[r2SCAN meta-GGA] amorphous In2O3, In atom (bonded to 6 O; 3.12 Å from the defect) at an O vacancy holding one H (charge +1; as H on metal; the missing O was bonded to 3 In; nearest metals In at 2.1 Å, In at 2.2 Å, In at 2.3 Å, In at 3.1 Å and In at 3.2 Å) (remark: not checked against measurements; a learned potential made the glass; without the cell's charged background, about 0.2 eV higher per unit of positive charge; with the core hole its sign may differ): initial-state In 1s binding-energy shift (relative to its element's mean in the defect-free film) = -0.12 eV, initial-state In 1s binding-energy shift (relative to the same atom without the defect) = -0.20 eV
[HSE06 hybrid DFT] alpha-Al2O3 [R-3c], interstitial Au, charge 0, spin 1/2, about C1 symmetry, nucleus: O with 4 Al at 1.84 to 2.10 Å, 2.68 Å from the atom with the most spin (remark: this charge is never the stable one): isotropic ¹⁷O hyperfine coupling a = -50.0 MHz, axial ¹⁷O hyperfine coupling b (A∥ = a + 2b) = -3.99 MHz, quadrupole coupling eQVzz/h of ¹⁷O = 2.17 MHz, field-gradient asymmetry η = 0.13, net spin on the atom (in its Voronoi cell) = 0.030 electrons, net s spin on the atom (in its PAW sphere) = 0.005 electrons
[transition-state theory on rev-vdW-DF2//r2SCAN+rVV10] otherwise H-covered InN(0001), reaction C2H5* + H* → C2H6(g) (recombinative desorption) at two neighbouring top atoms (In-C2H5 and In-H), H on three top atoms in four, 1.30 nm² cell (remark: r2SCAN+rVV10 missed its lab check on barriers): log10 of the rate constant of crossing the barrier in s⁻¹ (400 °C) = 1.6, log10 of the rate constant of crossing the barrier in s⁻¹ (550 °C) = 3.7, log10 of the rate constant of crossing the barrier in s⁻¹ (700 °C) = 5.2
[HSE06 on r2SCAN geometries] heavily selenium-doped β-Ga₂O₃ (C2/m) with dopants occupying 4.17% of the gallium sites (1.6×10²¹ atoms/cm³), charge-neutral periodic doping, site bonded to 4 oxygen atoms, cell fixed to the undoped r2SCAN lattice, dopant site symmetry m, no spin-orbit interaction (remark: not checked against measurements; another form is close in energy, and other methods may prefer it): theoretical mean energy of the second-lowest minority-spin impurity band in the gap (above the valence band edge) = 4.17 eV, theoretical bottom of the second-lowest minority-spin impurity band in the gap (above the valence band edge) = 4.13 eV, theoretical top of the second-lowest minority-spin impurity band in the gap (above the valence band edge) = 4.20 eV, filling of the second-lowest minority-spin impurity band in the gap = 0.0 %, share on Se of the second-lowest minority-spin impurity band in the gap = 56 %, share on Se's neighbors of the second-lowest minority-spin impurity band in the gap = 31 %
[r2SCAN-D4/SMD//B3LYP-D4] Sc–O bond cleavage in ScF₂(H₂O)-OSc(OH)₂(H₂O) (a cluster model of Sc₂O₃) by F⁻ in aqueous solution, explicit solvation by 3 further H2O, 1 mol dm⁻³ etchant, mechanism in which the metal first coordinates the new ligand (remark: this method missed its lab check; includes the metal's uptake of water; the metal may hold too few waters; forms with a further bridge, which can be much lower, were left out): Gibbs energy of the reactant complex relative to the separated reactants (25 °C) = -74.1 kJ/mol, Gibbs energy of the first intermediate relative to the separated reactants (with the bond whole and a new group other than water on the metal, 25 °C) = -99.1 kJ/mol, Gibbs energy of the second transition state relative to the separated reactants (2 H transfers, 25 °C) = -67.5 kJ/mol, Gibbs energy of the second intermediate relative to the separated reactants (with the bond whole and a new group other than water on the metal, 25 °C) = -68.3 kJ/mol, Gibbs energy of the third transition state relative to the separated reactants (Sc-O breaks, 25 °C) = -54.9 kJ/mol
[PBEsol on rescaled r2SCAN geometries] Cu₂Al₃ [P3̄m1], freestanding 1.43-nm-thick (112̄0)-oriented thin film, thickness of 7 atomic planes (remark: this method missed its lab check on elements' work functions): work function = 4.52 eV
[DD-PBE0 on HSE06 geometries] monoclinic hafnium dioxide, defect pair of a N substitutional on O and a Li interstitial (N_O–Liᵢ), charge -1, spin 1/2, on the O site with 4 Hf at a mean 2.20 Å, about C1 symmetry, nucleus: Hf with 7 O at 2.05 to 2.24 Å, 3.41 Å from the atom with the most spin (remark: this charge is never the stable one): net spin on the atom (in its Voronoi cell) = 0.024 electrons
[LAK with a full core hole on r2SCAN geometries] InGaZnO₄ (amorphous, quench rate = 270 K/ps), O atom (of a hydroxyl; neighbours Ga at 1.92 Å (which has 4 O), Zn at 2.17 Å (4 O), In at 2.19 Å (6 O); H at 0.989 Å; 0.99 Å from the defect) at interstitial H (charge +1; as a hydroxyl; nearest metals Ga at 2.4 Å, Zn at 2.6 Å, Ga at 2.6 Å, In at 2.7 Å and In at 2.7 Å), 1 eV broadening applied, energy calibrant: measured ZnO peak (remark: not checked against measurements; a learned potential made the glass): peak cross-section of the O K-edge absorption (1st of 4 peaks) = 1.09 Mb, peak cross-section of the O K-edge absorption (2nd of 4 peaks) = 1.05 Mb, peak cross-section of the O K-edge absorption (3rd of 4 peaks) = 0.96 Mb, peak cross-section of the O K-edge absorption (4th of 4 peaks) = 0.96 Mb
[HSE06-D3(BJ)//r2SCAN+rVV10 with a CCSD(T) cluster correction] a-SiO₂ with F at an areal density of 4.1 × 10¹⁴ cm⁻², etch step (*O)3SiF + HF(g) + NH3(g) → (*O)2SiF2 + *OH + NH3(g) (HF breaking the Si-O back bond, with NH3 as the proton's relay), at the silicon atom that originally has one 1.56 Å Si-F bond and 1.61, 1.62 and 1.64 Å Si-O bonds, losing the 1.64 Å bond, 1.45 nm² per cell (remark: not checked against measurements; one patch of a glass that a learned potential made; one site of one small amorphous model; the surface is metastable, as it has a lower form): co-adsorption energy of both molecules before reaction (negative if bound) = -1.08 eV, reaction energy (from the separated reactants to the separated products) = -1.17 eV, reaction energy (from the separated reactants to the adsorbed products, before desorption) = -1.92 eV, desorption energy of the gaseous product = 0.75 eV
[r2SCAN+rVV10] initially bare Si(111)-(2×2) adatom–rest-atom surface after adsorption of 5.9 HBr per nm², surface unit cell of 1.53 nm² (remark: a rebuilt layer, which a real surface needn't reach; from a provisional projection): mean H-Si ICOHP (added H bonded to 1 Si) = -6.07 eV, mean H-Si bond order ICOBI (added H bonded to 1 Si) = 0.92
[r2SCAN meta-GGA] elemental tin (Sn) [I4₁/amd], tI4 white-tin structure, shear on (010) along [100], others relaxed: shortest Sn-Sn distance (among the unstrained crystal's neighbours, at the highest stress) = 3.08 Å, longest Sn-Sn distance (among the unstrained crystal's neighbours, at the highest stress) = 3.17 Å
[r2SCAN+rVV10 on r2SCAN geometries] added Ca atom in a-Si₂N₂O, q = 0, average of the lowest-energy sites of the cells (remark: not checked against measurements; a learned potential made the glass; the guest binds to a flaw of the glass in some cells; the glass settled further in some cells): solution energy (against bulk Ca) = -2.70 eV, solution energy (against a free Ca atom) = -4.94 eV
[rev-vdW-DF2] atomic H adsorbed on Al-terminated θ-CuAl2(001) precovered with 1.1 iPr-amd per nm², 1.83 nm² cell, iPr-amd: N,N'-diisopropylacetamidinate: shortest bond from adsorbate H to surface Al = 1.62 Å
[HSE06 hybrid DFT] HfZrO4 [Pc], Sr on Hf's site next to Y on Hf's site, polar orthorhombic phase, Hf and Zr in alternate (001) planes, charge 0, spin 1/2, about C1 symmetry, nucleus: Zr with 7 O at 2.08 to 2.30 Å, 2.11 Å from the atom with the most spin (remark: a lower, rearranged state exists; the isotropic part is numerically unsure by about 3 MHz; the isotropic part lacks core polarization): principal ⁹¹Zr hyperfine value (smallest in size) = 11.2 MHz, principal ⁹¹Zr hyperfine value (middle in size) = 11.3 MHz, principal ⁹¹Zr hyperfine value (largest in size) = 12.5 MHz
[r2SCAN+rVV10] single Zr atom on freestanding 1H-MoSe₂ monolayer with two adjacent Se column vacancies (four Se atoms missing), at the transition state for crossing the sheet: distance from the sheet's mid-plane = 0.80 Å, Bader charge of Zr = 1.44 e, Hirshfeld moment of Zr = 0.20 μB, net spin moment = 0.0 μB, shortest Zr-Mo distance = 2.45 Å, shortest Zr-Se distance = 2.72 Å
[HSE06-D3(BJ)//r2SCAN+rVV10] (0001)-oriented β-Si₃N₄ capped with Cl and NH at respective areal densities of 6.0 and 6.0 per nm², etch step (*N)2(*NH)SiCl + HCl(g) + H2O(g) → (*N)2SiCl2···*NH2 + H2O(g) (HCl adding across the Si-N back bond (to *NH), with H2O as the proton's relay), 1.50 nm² supercell (remark: one edge is a state of the slab's back): theoretical gap of the thin slab with its surface states (before the step) = 4.97 eV, highest occupied level of the slab (before the step, relative to vacuum) = -7.07 eV, lowest unoccupied level of the slab (before the step, relative to vacuum) = -2.10 eV, theoretical gap of the thin slab with its surface states (after the step, with any gaseous product gone) = 4.86 eV, highest occupied level of the slab (after the step, with any gaseous product gone, relative to vacuum) = -7.24 eV, lowest unoccupied level of the slab (after the step, with any gaseous product gone, relative to vacuum) = -2.37 eV
[HISS] 3C-gallium monophosphide, Pd substitutional on Ga (Pd_Ga), M_tot = 3 μ_B at q = 0, M_tot = 2 μ_B at q = -1 (remark: the spin is unsure; from an extrapolated curve; such barriers missed their lab check, and real ones can be far lower): classical capture barrier from the configuration-coordinate curves (hole capture at charge -1) = 0.61 eV
[DD-PBE0 on HSE06 geometries] cubic Y2O3 [Ia-3], Hf on Y's site next to N on O's site, charge +1, spin 1/2, on the Y site with 6 O at a mean 2.28 Å, about C1 symmetry, nucleus: N with 1 Hf at 2.14 Å and 3 Y at 2.40 to 2.50 Å, part of the defect and with the most spin: isotropic ¹⁴N hyperfine coupling a = 16.5 MHz, axial ¹⁴N hyperfine coupling b (A∥ = a + 2b) = 36.2 MHz, quadrupole coupling eQVzz/h of ¹⁴N = 6.15 MHz, net spin on the atom (in its Voronoi cell) = 0.857 electrons
[r2SCAN meta-GGA] InAlP2 (P-4m2) with Cd on 3.12% of the In sites (3.4×10²⁰ cm⁻³), ordered alloy, periodic array of neutral dopants, at the undoped r2SCAN lattice (remark: the same calculation in HSE06 missed its lab check): change from spin-orbit coupling in the optical effective mass (undoped host with as many holes in rigid bands) = 3 %
[harmonic transition-state theory on RPBE//rev-vdW-DF2] reaction Rh(MeCp)(chd)* → Rh(chd)* + (MeCp)* on Rh(111) precovered with 10.2 H per nm², 1.57 nm² cell, chd: 1,3-cyclohexadiene (remark: the path may rise further; only an estimate, as no saddle converged; may be too fast, as any rise to the separated fragments isn't counted; the reactant is unbound in this method, so this means little): log10 of the forward rate constant in s⁻¹ (200 °C) = 1.9, log10 of the forward rate constant in s⁻¹ (300 °C) = 3.5, log10 of the forward rate constant in s⁻¹ (400 °C) = 4.7
[r2SCAN ΔSCF] β-Ga2O3 [C2/m], Be on Ga's site next to Si on Ga's site, charge 0, on the Ga site with 4 O at 1.84 to 1.87 Å, atom: Be with 4 O at 1.65 to 1.78 Å, part of the defect (remark: such values missed their lab check, which had only other elements; functionals differ on Be's initial-state shifts): initial-state part of the Be 1s shift (relative to Be on Ga's site at charge -1) = 0.67 eV, final-state (screening) part of the Be 1s shift (relative to Be on Ga's site at charge -1) = 0.01 eV
[DFT (PBEsol)] monoclinic (P21/c) ZrO2, clamped to the polar phase's (011) plane at -3% biaxial strain, in its own lowest orientation (remark: not checked against measurements): energy relative to the polar Pca21 film = -94.4 meV per formula unit
[r2SCAN+rVV10] a single Os adatom on bare TiN(111), ending in Ti (remark: this method missed its lab check on metal adatoms; the program warned about an electronic state; the slab's magnetism may be an artefact): adsorption energy from the free atom (negative if bound) = -7.629 eV
[harmonic transition-state theory on r2SCAN+rVV10//rev-vdW-DF2] NH₃* → NH₂* + H* on Ru(101̄5) with 1.2 nm⁻² of preadsorbed 1,3-cyclohexadiene, 1.69 nm² cell, chd: 1,3-cyclohexadiene (remark: the same calculation in rev-vdW-DF2 missed its lab check on clean surfaces' barriers): log10 of the forward rate constant in s⁻¹ (200 °C) = 4.1, log10 of the forward rate constant in s⁻¹ (300 °C) = 5.5, log10 of the forward rate constant in s⁻¹ (400 °C) = 6.5, log10 of the backward rate constant in s⁻¹ (300 °C, per site at unit coverages) = -1.4